{"compound": "Ru4Ni3 intermetallic", "space_group": "C2/m", "method": "r2SCAN", "shortest distance between two atoms [Å]": 2.523}
{"compound": "potassium dysprosium vanadium oxide K3DyV2O8", "space_group": "P-3m1", "system": "P-on-O substitution (P(O)) (2-fold site), x_P = 12.5%", "method": "TASK", "remark": "not the ground state", "net spin moment of the cell [μB]": 6, "largest spin moment on one atom [μB]": 4.953}
{"compound": "CaZn4Al2", "space_group": "I4/mmm", "system": "(101) surface, 4.1 Å film", "method": "vdW-DF3-opt2", "calculated band gap [eV]": 0.00}
{"compound": "Fe2Co3Pt intermetallic", "space_group": "P4/mmm", "method": "r2SCAN", "density of states within about 0.4 eV of the Fermi level [states/eV per atom]": 0.482, "spin polarisation near the Fermi level [%]": -50.27, "largest spin moment on one atom [μB]": 3.027}
{"compound": "Ti2MoGe2", "space_group": "P4/mbm", "system": "(100) surface, 13.2 Å film", "method": "r2SCAN+SOC", "work function [eV]": 4.30}
{"compound": "vanadium telluride V2Te", "space_group": "P4/nmm", "system": "P-on-Te substitution (P(Te)), substituted fraction x = 1/8", "method": "LDA", "density of states within about 0.4 eV of the Fermi level [states/eV per atom]": 0.853}
{"compound": "Ti4ZnN3", "space_group": "P63/mmc", "system": "Bi substituting for Ti (6-fold site), 12.5% Bi", "method": "r2SCAN+SOC", "density of states within about 0.4 eV of the Fermi level [states/eV per atom]": 0.429}
{"compound": "Ca2 Li4 Mg1 N6 Si2", "space_group": "C2/m", "system": "Bi-on-Si substitution (Bi(Si)), substituted fraction x = 1/4", "method": "MACE-MPA-0 (machine-learned potential)", "substitution energy [eV]": 6.86}